Simulation summary

Ca1 Cd2 Cu9, (100)-oriented slab, about 8 Å thick, with Ag for the outermost Cd by r2SCAN → work function Φ 4.4 eV
Cs4 O5 Sb2 (Cm, #8) by LAK → mean atomic volume 28 Å3/atom
Mo2 Se1 Te3 (Cm, #8), freestanding sheet, 3 layers by rVV10 → electron band mass 0.76 m_e
Au2 Co3 Cu2 Sc2 (Fmm2, #42) by PBEsol+DMFT → largest persistent d-electron local moment in the paramagnet 0.751 μB, maximum equal-time d-shell moment 1.546 μB, ratio of the quasiparticle effective mass to the band mass 2.285